m-HfO₂ (110) slab in vacuum (P21/c, 8 cation layers), with 1 HCl taken up on each face per 38 Å² cell by PBEsol on r2SCAN+rVV10 geometries (remark: not checked against measurements) => surface energy (mean of both faces, relative to the crystal and free HCl at 0 K) 0.58 J/m2, energy relative to the bulk monoclinic (P21/c) phase and free HCl at 0 K 171.5 meV per cation, energy change from the bare film (per HCl taken up, negative if favorable) -2.245 eV